Calculated properties

| formula | space group | system | functional | remark | heat of formation [eV per atom] |
|---|---|---|---|---|---|
| tetragonal barium iron niobate (Ba2FeNbO6) | P4/mmm, No. 123 | started as P4/mmm | LAK | doubtful: it includes the strain energy of another functional's geometry | -2.90 |
| thortveitite-type magnesium pyroarsenate | - | - | SOGGA | doubtful: it includes the strain energy of another functional's geometry | -1.88 |
| tetragonal FePt4Zn | P4/mmm, No. 123 | - | DFT-PBEsol | - | -0.29 |
| hexagonal LiTaO2 | P63/mmc, No. 194 | - | DFT-PBEsol | - | -2.49 |
| Mn2Ni2PdCu | I4/mmm | I4/mmm order with 56% unlike pairs | DFT-PBEsol | - | 0.00 |
| CuSbF6 | P-3m1 | - | SevenNet-0 (machine-learned potential) | - | -1.90 |
| monoclinic ordered GaSe0.5S0.5 | P21/m, No. 11 | - | PET-OMAD-S+D3(BJ) (machine-learned potential) | - | -0.62 |
| thortveitite-type yttrium disilicate | - | - | MACE-MPA-0 (machine-learned potential) | - | -3.40 |
| orthorhombic LaMnPd | Pnma, No. 62 | - | DFT-PBE | - | -0.31 |
| tetragonal RbCuMnTe2 | I-4m2, No. 119 | - | MS-PBEl | doubtful: it includes the strain energy of another functional's geometry | -0.58 |
| rhombohedral ordered Sb2S0.5Se1.5Te | R3m, No. 160 | - | r2SCAN+rVV10 | doubtful: it includes the strain energy of another functional's geometry | -0.21 |
| orthorhombic Ag2SbGaSe4 | Ama2, No. 40 | - | MACE-MPA-0 (machine-learned potential) | - | -0.25 |
| monoclinic Ta2S5 | C2/c, No. 15 | - | DFT-r2SCAN | - | -0.93 |
| Zr4MoGe3 | I4/mcm | - | DFT-r2SCAN | - | -0.76 |
| C7H5ClO2 | P21 | - | MS-PBEl | doubtful: it includes the strain energy of another functional's geometry | -0.23 |
| monoclinic Sc6Bi2SbSe3 | C2/m, No. 12 | - | DFT-HSE06 | doubtful: it includes the strain energy of another functional's geometry | -1.32 |
| tetragonal TaNbPd | P4/nmm, No. 129 | - | DFT-PBEsol | - | -0.27 |
| monoclinic Ga4NPAs2 | C2, No. 5 | - | SOGGA11 | - | -0.12 |
| Ni2In | P-3m1 | - | DFT (LDA) | doubtful: it includes the strain energy of another functional's geometry | -0.03 |
| full-Heusler MnRh2Si | - | - | SevenNet-0 (machine-learned potential) | - | -0.58 |
| SrAg2C2O6 | P-3 | - | DFT-r2SCAN | doubtful: it includes the strain energy of another functional's geometry | -1.52 |
| Zr3Ni2Si3Ge | Cm | - | PET-OMat-S (machine-learned potential) | - | -0.80 |
| tetragonal LuIrSi3 | I4mm, No. 107 | - | PET-OMat-S (machine-learned potential) | - | -0.71 |
| rhombohedral BaLi2Ga | R-3m, No. 166 | - | DFT-PBEsol | - | -0.16 |